## AlH3(N(CH3)3) adsorbed on Al-terminated γ-TiAl(110) precovered with 19.0 Ti per nm², slab cell with a surface area of 1.37 nm²
rev-vdW-DF2 results
remark: the surface itself rearranges; a bond is so stretched that an adsorbate may be little more than its pieces; the layer rearranges into a lower form than its reference; an adsorbed state may be short-lived; it may split as it lands
minimum bond length from adsorbed-species aluminum to surface titanium: 2.76 angstrom
minimum bond length from adsorbed-species hydrogen to surface titanium: 1.91 angstrom
internal Al-N bond length of the adsorbate: 2.13 angstrom
longest intra-adsorbate C-N bond length: 1.49 angstrom
longest intra-adsorbate Al-H bond length: 1.91 angstrom